- Zn2SnO4 (P4122), interstitial Ar: r²SCAN (remark: the guest may have taken a host atom's site) Bader charge of the Ar atom in charge state +2 -0.01 e
- ordered In$_{0.75}$Al$_{0.25}$As (P-43m, no. 215), Ar$_{i}$, an ordered alloy: r2SCAN+rVV10 Bader charge of the Ar atom in charge state +2 -0.08 e, Bader charge of the Ar atom in charge state 0 -0.17 e